Calculated properties

In-Ga-Zn oxide (amorphous, 2:1:2 metal atomic ratio), O atom (bonded to 3 In and 1 Zn; 2.61 Å from the defect) at interstitial H (charge -1; as H on metal; nearest metals Zn at 1.7 Å, Zn at 1.7 Å, In at 2.7 Å, In at 3.2 Å and Zn at 3.4 Å); LAK on r2SCAN geometries (remark: such values missed their lab check; a learned potential made the glass; usually not the lowest form at this charge); quadrupole coupling C_Q of ¹⁷O: -2.21 MHz
oxygen vacancy (V_O) close to the interface between amorphous HfO2 and amorphous In3GaZn2O8, 0.5 Å into the amorphous In3GaZn2O8 from interface 1, total charge 0, reaction: the O vacancy + H2 → 2 H on its cations; HISS (remark: one path at one site in one model; not checked against measurements); energy of the initial state relative to the neutral site alone and H2 in the gas: 0.40 eV; energy of the transition state relative to the neutral site alone and H2 in the gas: 1.46 eV; energy of the final state relative to the neutral site alone and H2 in the gas: 0.24 eV